| crystal | case | method | remark | result |
|---|---|---|---|---|
| α-cristobalite SiO2(101) slab with single (Q3) silanols at a coverage of 4.9 nm⁻² | surface O atom (bonded to Si, and to In of the adsorbate; 0.4 Å below the adsorbate-free surface's top heavy atom) beside the adsorbed product of the step O-InCl2* + Sb(SiMe3)3 → O-InCl(Sb(SiMe3)2)* + SiMe3Cl (earlier: InCl3 monomer binds at O-H and loses Cl as HCl), surface concentration Γ = 0.61 nm⁻² | r2SCAN ΔSCF on r2SCAN+rVV10 geometries | its lab check passed, but had no case like this; the product may have lower forms | initial-state contribution to the O 1s core-level shift relative to the substrate peak -1.05 eV |
| SiO2 on Si(001) | added O atom (bonded to 2 Si at 1.64 to 1.65 Å with an angle of 136°; 0.7 Å into the Si from the interface) at a Si dangling bond (backed by three Si, a model of the Pb1 centre) with added O (charge 0; spin moment 1 μB; 0.6 Å into the Si from the interface) in a stack | PBEsol ΔSCF on HSE06 geometries | atoms' shifts narrowly missed their lab check; one small model of the interface; the defect has rebonded away from its first site; includes this model's interface dipole | O 1s core-level shift in the initial-state approximation, relative to the average for atoms inside the amorphous SiO2 in the absence of the defect 0.03 eV; O 1s binding energy shift arising from final-state effects, relative to the average line inside the amorphous SiO2 in the absence of the defect -1.61 eV |